compound	symmetry	system	method	remark	result
amorphous form of In2O3	-	O atom (bonded to 4 In; 2.79 Å from the defect) at an O vacancy (charge 0; the missing O was bonded to 4 In; nearest metals In at 1.7 Å, In at 2.0 Å, In at 2.3 Å, In at 2.7 Å and In at 3.4 Å)	HSE06 on r2SCAN geometries	such values missed their lab check; a learned potential made the glass	¹⁷O quadrupolar coupling constant C_Q -1.25 MHz
4H-SiC	P63mc	Mg on Si's site next to S on C's site, in its lowest form at each charge	hybrid DFT (HSE06)	not checked against measurements	thermodynamic transition level ε(+1/0) relative to the valence band maximum at a hydrostatic volumetric strain of -1.5% 0.468 eV; thermodynamic transition level ε(+1/0) relative to the valence band maximum at a hydrostatic volumetric strain of +1.5% 0.463 eV; (+1/0) charge transition level above the VBM at -2% biaxial strain in the (001) plane 0.441 eV; (+1/0) charge transition level above the VBM at +2% biaxial strain in the (001) plane 0.341 eV; (+1/0) charge transition level above the VBM at -1% strain under uniaxial stress along [100], most favorable defect orientation 0.433 eV; (+1/0) charge transition level above the VBM at +1% strain under uniaxial stress along [100], most favorable defect orientation 0.456 eV